Calculated properties

cesium iron fluoride CsFeF4 (P4/nmm, No. 129), neutral cesium monovacancy (site 1 of 2), 24 atoms/cell / LAK (remark: not the ground state) / total magnetization of the cell 19 μ_B / maximum local spin moment 4.160 μ_B